Computed values

We ran r2SCAN molecular dynamics on one impact of a neutral 25 eV Ar atom on Si(100)-(2×1), with one OH and one H on each dimer, and every OH on the same side of the row, after 3.4 exchanges per nm² of OH for Cl (perpendicular impact on a slab at 0 K, lateral offsets of 1.39 Å from Cl lying 1.9 Å above the uppermost host atom and 1.74 Å from Si lying 0.1 Å below it, depth positive below that atom) (remark: one trajectory, not a mean) and found that its total kinetic energy of the slab atoms after 1.2 fs is 0.00 eV, its total kinetic energy of the slab atoms after 7.1 fs is 0.00 eV, its total kinetic energy of the slab atoms after 13 fs is 0.01 eV, its total kinetic energy of the slab atoms after 19.1 fs is 0.21 eV, its total kinetic energy of the slab atoms after 25.9 fs is 2.29 eV and its total kinetic energy of the slab atoms after 33.3 fs is 5.78 eV.
When one impact of a neutral 25 eV Ar atom on α-quartz SiO2(0001) with 9.7 geminal silanols per nm² (incident along the normal, on a line that passes 1.53 Å from O at the top and 1.77 Å from H 0.1 Å below the top, slab at 0 K, depths below the host's highest atom, negative above it) is calculated with r2SCAN molecular dynamics (remark: the total energy wasn't well conserved; one trajectory, not a mean), the total kinetic energy of the slab atoms after 33.9 fs is 6.11 eV, the total kinetic energy of the slab atoms after 46.9 fs is 9.41 eV, the total kinetic energy of the slab atoms after 106 fs is 10.76 eV, the total kinetic energy of the slab atoms after 163.2 fs is 10.23 eV, the total kinetic energy of the slab atoms after 212.1 fs is 8.25 eV and the total kinetic energy of the slab atoms after 248.9 fs is 8.15 eV.
We ran r2SCAN molecular dynamics on one impact of a neutral 8 eV He atom on clean W(100) (projectile launched perpendicular to the surface, aimed to miss top-layer tungsten by 1.87 Å and tungsten 1.5 Å deep by 0.60 Å, 0 K substrate, depths taken from the highest host atom, negative above it) (remark: one trajectory, not a mean) and found that its total kinetic energy of the slab atoms after 0.7 fs is 0.00 eV, its total kinetic energy of the slab atoms after 4 fs is 0.00 eV, its total kinetic energy of the slab atoms after 7.4 fs is 0.00 eV, its total kinetic energy of the slab atoms after 10.9 fs is 0.00 eV, its total kinetic energy of the slab atoms after 14.8 fs is 0.01 eV and its total kinetic energy of the slab atoms after 20.7 fs is 0.08 eV.
We ran r2SCAN molecular dynamics on one impact of a neutral 25 eV Ar atom on hydroxylated monoclinic HfO2(001), with 7.6 bridging OH per nm², after adding 7.6 HF per nm² (perpendicular impact on a slab at 0 K, lateral offsets of 1.80 Å from H lying 0.1 Å above the uppermost host atom and 0.96 Å from F lying 0.9 Å below it, depth positive below that atom) (remark: the total energy wasn't well conserved; one trajectory, not a mean) and found that its total kinetic energy of the slab atoms after 1.2 fs is 0.00 eV, its total kinetic energy of the slab atoms after 7.1 fs is 0.00 eV, its total kinetic energy of the slab atoms after 13 fs is 0.01 eV, its total kinetic energy of the slab atoms after 19 fs is 0.44 eV, its total kinetic energy of the slab atoms after 22.8 fs is 2.44 eV and its total kinetic energy of the slab atoms after 27.1 fs is 7.43 eV.